Calculated properties

Crystal & Symmetry & Functional & Result \\
\hline
La$_{3}$Cu$_{2}$Zn$_{9}$ & Immm, #71 & DFT (r2SCAN) & reflectance at 450 nm 63 %; reflectance at 550 nm 62 %; reflectance at 633 nm 63 %; reflectance at 650 nm 64 % \\
Na$_{2}$LaBiTe$_{4}$ & P2/m, #10 & r2SCAN+rVV10 & n-type DOS effective mass 0.34 m0; conduction-band effective DOS at 300 K 5e+18 per cm³; splitting between the lowest and second-lowest conduction bands 0.81 eV; hole effective mass 0.59 m0; hole DOS mass m$_{dh}$ 0.81 m0; effective valence band density of states (300 K) 1.8e+19 per cm³ \\
La$_{2}$ScS$_{3}$ & P-3m1, #164 & DFT (r2SCAN) & real part ε$_{1}$ of the complex permittivity for 633 nm light -3.8; imaginary part of the dielectric constant at a wavelength of 633 nm 2.7 \\
Fe3Pt2 & I4/mmm & DFT (r2SCAN) & reflectance at 450 nm 59 %; reflectance at 550 nm 61 %; reflectance at 633 nm 59 %; reflectance at 650 nm 58 % \\